Ag3VO4 (C2/c); HSE06; electronic permittivity: 4.88; refractive index: 2.21; birefringence: 0.097; reflectance below the gap: 0.142; electronic polarisability: 15.6 Å³ per formula unit
Cs1 Mn1 Sb1 (P4/nmm); r2SCAN+rVV10 and PBEsol+U; electronic permittivity: 8.61; ionic permittivity: 2.95; refractive index: 2.93; birefringence: 0.557; reflectance below the gap: 0.242; electronic polarisability: 17.0 Å³ per formula unit
Bi1 Ca1 Ga1 O5 (C2/c); HSE06; electronic permittivity: 3.93; refractive index: 1.98; birefringence: 0.042; reflectance below the gap: 0.108; electronic polarisability: 12.9 Å³ per formula unit
Ge1 Pd1 S2 Se1 (C2/m); HSE06; electronic permittivity: 6.94; refractive index: 2.63; birefringence: 0.712; reflectance below the gap: 0.202; electronic polarisability: 17.8 Å³ per formula unit
Ga1 H2 Na3 O9 P2 (C2/m); HSE06; electronic permittivity: 2.36; refractive index: 1.53; birefringence: 0.032; reflectance below the gap: 0.045; electronic polarisability: 14.3 Å³ per formula unit
Be4 Na10 O17 Si4 (P-43m); r2SCAN; electronic permittivity: 2.45; ionic permittivity: 5.18; refractive index: 1.56; birefringence: 0.000; reflectance below the gap: 0.049; electronic polarisability: 29.7 Å³ per formula unit
CoAsS (P213); HSE06; electronic permittivity: 14.8; refractive index: 3.84; birefringence: 0.000; reflectance below the gap: 0.344; electronic polarisability: 8.43 Å³ per formula unit
Au1 O6 Pt1 Te1 (C2/c); r2SCAN and HSE06; electronic permittivity: 6.20; ionic permittivity: 4.08; refractive index: 2.49; birefringence: 0.279; reflectance below the gap: 0.182; electronic polarisability: 17.4 Å³ per formula unit
NaBaFe2F9 (P21/c); HSE06; electronic permittivity: 2.36; refractive index: 1.54; birefringence: 0.015; reflectance below the gap: 0.045; electronic polarisability: 13.0 Å³ per formula unit
Ge2 Hf1 O7 Sn1 (C2); HSE06; electronic permittivity: 3.91; refractive index: 1.98; birefringence: 0.075; reflectance below the gap: 0.108; electronic polarisability: 17.5 Å³ per formula unit
Cr4 F11 O1 (P2); r2SCAN+U and HSE06; electronic permittivity: 2.96; ionic permittivity: 3.24; refractive index: 1.72; birefringence: 0.234; reflectance below the gap: 0.070; electronic polarisability: 17.2 Å³ per formula unit
Ba3 Lu4 O9 (R3); HSE06; electronic permittivity: 3.76; refractive index: 1.94; birefringence: 0.028; reflectance below the gap: 0.102; electronic polarisability: 29.5 Å³ per formula unit
MgPtAu2O4 (P2/m); HSE06; electronic permittivity: 8.05; refractive index: 2.84; birefringence: 0.415; reflectance below the gap: 0.229; electronic polarisability: 17.1 Å³ per formula unit
Ba3BPS7 (Pnma); r2SCAN and r2SCAN+rVV10; electronic permittivity: 4.57; ionic permittivity: 6.70; refractive index: 2.14; birefringence: 0.117; reflectance below the gap: 0.131; electronic polarisability: 39.8 Å³ per formula unit
Ca1 Cr1 Fe1 La1 O6 (Pc); HSE06; electronic permittivity: 5.71; refractive index: 2.39; birefringence: 0.097; reflectance below the gap: 0.168; electronic polarisability: 16.6 Å³ per formula unit
6H-BaTiO3; HSE06; electronic permittivity: 4.98; refractive index: 2.23; birefringence: 0.052; reflectance below the gap: 0.145; electronic polarisability: 8.99 Å³ per formula unit [lab value: refractive index = 2.2 (hexagonal, mean index); BaTiO3 (P4mm): electronic permittivity = 5.4, size of the birefringence = 0.07 (single crystal)]